Computed values

With r2SCAN, we obtain for a neutral Mo antisite on the Nb site (Mo(Nb)) in trigonal zirconium niobium molybdenum nitride ZrNbMoN3 (space group P-3m1) (48-atom supercell, referenced to the pure elements) a defect formation energy of 1.88 eV.
With HSE06, we obtain for a neutral Si vacancy in TaIrSi (space group Pnma) (24-atom cell, from the pure elements) (remark: doubtful: it includes the strain energy of another functional's geometry) a defect formation energy of 4.01 eV.
Calculations on a neutral Mn antisite on the Ge site (Mn(Ge)) in tetragonal manganese nickel germanide Mn2NiGe (space group P4/mmm) (32-atom supercell, referenced to the pure elements) with PBEsol (remark: doubtful) yield a defect formation energy of 0.56 eV.
Calculations on a neutral N vacancy (Vac(N)) (next to 3 Nb and 3 V) in trigonal Nb3V2C2N3 (space group P3m1) (40-atom supercell, referenced to the pure elements) with MACE-MPA-0 (machine-learned potential) yield a defect formation energy of 2.43 eV.
Calculations on a neutral Se vacancy (V(Se)) in monoclinic PbSnSSe (space group P2/m) (32-atom supercell, referenced to the pure elements) with PET-MAD-S 1.6 (machine-learned potential) yield a defect formation energy of 1.98 eV.
With PBEsol, we obtain for a neutral O vacancy (V(O)) in cubic zirconium titanium oxide Zr3TiO (space group Pm-3m) (35-atom supercell, referenced to the pure elements) a defect formation energy of 6.33 eV.
With PBEsol, we obtain for a neutral Pd antisite on the Ti site (Pd(Ti)) in tetragonal titanium palladium sulfide Ti4PdS8 (space group I-4m2) (26-atom supercell, referenced to the pure elements) a defect formation energy of 3.33 eV.
Calculations on a neutral Ta vacancy (V(Ta)) (11-fold site) in orthorhombic Ta10Ge5Si (space group F222) (32-atom supercell, referenced to the pure elements) with r2SCAN-L (remark: doubtful: it includes the strain energy of another functional's geometry) yield a defect formation energy of 2.08 eV.
Calculations on a neutral vanadium vacancy (Vac(V)) (site 3 of 4) in cubic intermetallic V15Al (space group Pm-3m) (32-site supercell, μ_Al at the Al-rich limit) with r2SCAN+rVV10 yield a defect formation energy of 2.85 eV.
Calculations on a neutral Ta vacancy (V(Ta)) in rhombohedral Ti3TaC2N2 (space group R-3m) (32-atom supercell, referenced to the pure elements) with HSE06 (remark: doubtful: it includes the strain energy of another functional's geometry) yield a defect formation energy of 5.75 eV.
Calculations on the neutral B interstitial (B(i)) in trigonal InSb4Te7 (space group P-3m1) (36-atom supercell, referenced to the pure elements) with r2SCAN+D3(BJ) yield a defect formation energy of 2.17 eV.
Calculations on a neutral Te antisite on the vanadium site (Te(V)) in rhombohedral vanadium telluride V2Te3 (space group R-3c) (30-site supercell, μ_Te at the Te-rich limit) with PBEsol yield a defect formation energy of 2.21 eV.
Calculations on a neutral Ga vacancy (site 2 of 2) in InGa3Al4As8 (space group C2) (32-atom cell, from the pure elements) with LDA (remark: doubtful: it includes the strain energy of another functional's geometry) yield a defect formation energy of 3.44 eV.
With r2SCAN, we obtain for a neutral Si vacancy (site 1 of 3) in MoSiC2 (space group P1) (24-atom cell, from the pure elements) a defect formation energy of 4.91 eV.
Calculations on a neutral Pd-on-Ca antisite in Ca2Pd2Si (space group Fdd2) (30-atom cell, from the pure elements) with MACE-MPA-0 (machine-learned potential) yield a defect formation energy of 1.03 eV.
With optB88-vdW, we obtain for a neutral S vacancy (V(S)) (site 3 of 4) in monoclinic lead tin sulfide Pb3SnS4 (space group Pm) (32-atom supercell, referenced to the pure elements) (remark: doubtful: it includes the strain energy of another functional's geometry) a defect formation energy of 2.42 eV.
With PBEsol, we obtain for a neutral F vacancy in LaSF (space group P63/mmc) (24-atom cell, from the pure elements) a defect formation energy of 5.45 eV.
Calculations on a neutral Sc vacancy in Sc3Pd2NiSn3 (space group P-62m) (27-atom cell, from the pure elements) with PET-OMat-S (machine-learned potential) yield a defect formation energy of 2.33 eV.
With MACE-MPA-0 (machine-learned potential), we obtain for a neutral Al vacancy (V(Al)) in hexagonal intermetallic LaPt3Al2 (space group P6/mmm) (36-atom supercell, referenced to the pure elements) a defect formation energy of 1.80 eV.
Calculations on a neutral Cd vacancy (site 6 of 6) in Cd3HgS4 (space group P1) (32-atom cell, from the pure elements) with r2SCAN yield a defect formation energy of 4.46 eV.
Calculations on neutral interstitial Ga (Ga(i)) in orthorhombic intermetallic La5Pd2Ga (space group Fmmm) (32-atom supercell, referenced to the pure elements) with PET-MAD-S 1.6 (machine-learned potential) yield a defect formation energy of -0.41 eV.
Calculations on a neutral Hf vacancy in Al4HfZr2C6 (space group R3m) (52-atom cell, from the pure elements) with PBEsol yield a defect formation energy of 9.07 eV.
Calculations on a neutral Te antisite on the W site (Te(W)) (site 3 of 4) in monoclinic W4STe7 (space group Cm) (24-atom supercell, referenced to the pure elements) with rVV10 yield a defect formation energy of 2.73 eV.
With PBEsol, we obtain for a neutral Ni vacancy (V(Ni)) in orthorhombic Ni2PO5 (space group Fddd) (32-atom supercell, referenced to the pure elements) a defect formation energy of 2.65 eV.